DFT results

- tetragonal La1 Pd6 Sc1 (space group P4/mmm), neutral La vacancy, 32-atom cell: r²SCAN+SOC density of states within about 0.4 eV of the Fermi level 0.598 states/eV per atom
- trigonal Ag4 Ge2 Sc3 (space group P31m), neutral Ag vacancy (12-fold site), 27-atom cell: r2SCAN density of states within about 0.4 eV of the Fermi level 0.496 states/eV per atom
- hexagonal Ga1 In1 N2 Sc4 (space group P-6m2), S at the N position, 1 in 8: r²SCAN+SOC density of states within about 0.4 eV of the Fermi level 0.449 states/eV per atom
- Ti2GaN MAX phase, Nb at the Ga position, 1 in 8: r2SCAN density of states within about 0.4 eV of the Fermi level 0.470 states/eV per atom
- hexagonal Fe1 Hf3 Sn2 Zr3 (space group P-62m): PBEsol density of states within about 0.4 eV of the Fermi level 0.942 states/eV per atom, energy of mixing from Zr6FeSn2 and Hf6FeSn2 in the P-62m structure 31.04 meV/atom
- tetragonal C4 Nb4 Ti1 (space group I4/m): HISS density of states within about 0.4 eV of the Fermi level 0.261 states/eV per atom
- NbIrNiZn (space group I-4m2), Al substituting for Ni, 1 in 8: HSE12 density of states within about 0.4 eV of the Fermi level 0.354 states/eV per atom
- hexagonal Laves phase Be2W: revTPSS density of states within about 0.4 eV of the Fermi level 0.246 states/eV per atom
- monoclinic As5 Ga1 In6 N2 (space group Cm), Cd at the In position (site 2 of 6), 1 in 18: r2SCAN density of states within about 0.4 eV of the Fermi level 0.130 states/eV per atom
- Ca2Pt3CuAs4 (space group C222), Si substituting for As (site 2 of 3), 1 in 12: HSE06 density of states within about 0.4 eV of the Fermi level 0.274 states/eV per atom
- monoclinic Ca3 Ni7 Zn2 (space group C2/m), Cu at the Zn position, 1 in 6: PBEsol density of states within about 0.4 eV of the Fermi level 0.772 states/eV per atom
- triclinic Ca4 Cu1 (space group P-1): rev-vdW-DF2 density of states within about 0.4 eV of the Fermi level 0.945 states/eV per atom
- triclinic Ge2 Sb1 Se3 Y6 (space group P-1), neutral Sb on the Se site (site 1 of 2), 36-atom cell: r2SCAN density of states within about 0.4 eV of the Fermi level 0.165 states/eV per atom
- ZrNi2Ge3 (space group I4/mmm): LDA density of states within about 0.4 eV of the Fermi level 0.419 states/eV per atom
- tetragonal Au4 Ta1 (space group I4/mmm), Ti at the Ta position, 1 in 5: HSE06 density of states within about 0.4 eV of the Fermi level 0.383 states/eV per atom
- cubic Laves phase TaCr2: MS2 density of states within about 0.4 eV of the Fermi level 0.942 states/eV per atom
- 211 MAX phase Nb2AlC: r2SCAN density of states within about 0.4 eV of the Fermi level 0.350 states/eV per atom
- orthorhombic As2 B1 In2 P1 (space group Imm2): HSE06 density of states within about 0.4 eV of the Fermi level 0.018 states/eV per atom
- monoclinic Ge1 Pd4 Si3 (space group Pm): TM density of states within about 0.4 eV of the Fermi level 0.286 states/eV per atom
- hexagonal Pt2 Sn3 (space group P6_3/mmc), Sc at the Pt position, 25% Sc: r2SCAN density of states within about 0.4 eV of the Fermi level 0.362 states/eV per atom
- tetragonal Ag2 Ba1 In1 Se4 (space group I-42m): mBEEF (remark: doubtful: the average over energy may be far from the value at the Fermi level itself, and can even change the other way) density of states within about 0.4 eV of the Fermi level 0.260 states/eV per atom
- cubic Ir1 Mn1 Nb1 Ru1 (space group F-43m), neutral Nb on the Ru site, 32-atom cell: r2SCAN density of states within about 0.4 eV of the Fermi level 0.338 states/eV per atom, spin polarisation near the Fermi level 43.66 %, net spin moment of the cell 36.29 μB, largest spin moment on one atom 4.021 μB
- monoclinic Ba2 Ca1 In2 Sb4 (space group C2/m): MS1 (remark: doubtful) density of states within about 0.4 eV of the Fermi level 0.240 states/eV per atom
- orthorhombic Co1 Pt1 Ti1 W1 (space group Pmmm), neutral Pt vacancy, 32-atom cell: LDA density of states within about 0.4 eV of the Fermi level 0.995 states/eV per atom
- Sc3PdO (space group Cmcm), neutral Sc vacancy (15-fold site), 30-atom cell: r2SCAN density of states within about 0.4 eV of the Fermi level 0.746 states/eV per atom
- trigonal Pt2 Si1 (space group P31m), Al at the Pt position (11-fold site), 1 in 18: rev-vdW-DF2 density of states within about 0.4 eV of the Fermi level 0.195 states/eV per atom
- tetragonal Co2 Si2 Zr1 (space group I4/mmm), Mo at the Co position, 1 in 10: BLYP density of states within about 0.4 eV of the Fermi level 0.660 states/eV per atom
- orthorhombic Al6 Co1 Rh3 Ru2 (space group Fmmm), Fe at the Al position (next to 4 Rh and 4 Ru), 1 in 12: PBEsol density of states within about 0.4 eV of the Fermi level 0.342 states/eV per atom, spin polarisation near the Fermi level 11.10 %, net spin moment of the cell 3.487 μB, largest spin moment on one atom 2.901 μB
- orthorhombic Mo4 Nb3 Ti1 (space group Pmmm): LDA density of states within about 0.4 eV of the Fermi level 0.982 states/eV per atom
- trigonal C2 Ge3 Si7 (space group P3m1), neutral C self-interstitial, 36-atom cell: PBEsol (remark: doubtful: the cells may differ in a second way, such as a distortion that only some of them made, so their differences needn't come from the stated change) density of states within about 0.4 eV of the Fermi level 0.159 states/eV per atom
- Sr3CaAl8 (space group P3m1), neutral N interstitial, 36-atom cell: HSE06 density of states within about 0.4 eV of the Fermi level 0.386 states/eV per atom
- trigonal Bi3 Ca9 N2 (space group P-3m1), neutral Ca vacancy (13-fold site), 28-atom cell: PBEsol density of states within about 0.4 eV of the Fermi level 0.178 states/eV per atom